Calculated properties

1. anatase TiO2 (I41/amd), Cr on Ti's site, charge 0, spin 1, about C2v symmetry, nucleus: Cr with 6 O at 1.77 to 2.06 Å, part of the defect and with the most spin: HSE06 (remark: transition-metal guests' couplings missed their lab check; the orbital term is left out, and may be large) ⁵³Cr principal hyperfine coupling constant (smallest in magnitude) 3.55 MHz, ⁵³Cr principal hyperfine coupling constant (intermediate in magnitude) 43.0 MHz, ⁵³Cr A-tensor principal component of largest magnitude 43.4 MHz, core contribution to the hyperfine constant A$_{iso}$(⁵³Cr) 57.6 MHz